## indium sulfide (InS) [Pnnm], ε<sub>biax</sub> = -0.8% in the (001) plane
r²SCAN results
longest distance from S to its first shell of neighbours: 2.559 Å
strain normal to the (001) plane: 0.293 %

## thallium tin zinc telluride (Tl<sub>2</sub>SnZn<sub>2</sub>Te<sub>4</sub>) [C2/m]
GGA-PBEsol results
remark: doubtful
static permittivity: 39.7